Calculated properties

cubic elemental rhodium [Fm-3m], Gd_Rh, 1 in 27 by HISS (remark: doubtful: the cell isn't fully relaxed) -> average DOS within approximately ±0.4 eV of the Fermi level 0.526 states/eV per atom, spin polarization near EF -23.69 %, total spin magnetic moment of the cell 0.829 μ_B, maximum spin magnetic moment on a single atom 7.127 μ_B
Mg2YSi2 [P4/mmm] by HSEsol -> average DOS within approximately ±0.4 eV of the Fermi level 0.265 states/eV per atom
rhombohedral MnFe4Co3 [R-3m] by PBEsol -> average DOS within approximately ±0.4 eV of the Fermi level 0.740 states/eV per atom, spin polarization near EF 13.69 %, maximum spin magnetic moment on a single atom 2.682 μ_B
TaPt3Se8 [P-3m1], Cl substituting for Se (site 2 of 4), 1 in 24 by HSE06+D3(BJ) -> average DOS within approximately ±0.4 eV of the Fermi level 0.279 states/eV per atom
hexagonal Ni3AgIn2 [P-6m2], neutral Ag_Ni, 36-atom cell by HISS -> average DOS within approximately ±0.4 eV of the Fermi level 0.360 states/eV per atom
orthorhombic Sr2Zn7Al [C222], Ba_Sr, 1 in 6 by HSE03 -> average DOS within approximately ±0.4 eV of the Fermi level 0.443 states/eV per atom
trigonal PtTiNb2S8 [P3m1], neutral O_i, 36-atom cell by HSE06+D3(BJ) -> average DOS within approximately ±0.4 eV of the Fermi level 0.288 states/eV per atom
monoclinic Pd3NiSi4 [Pm], neutral V_Si (site 3 of 4), 32-atom cell by AM05 -> average DOS within approximately ±0.4 eV of the Fermi level 0.263 states/eV per atom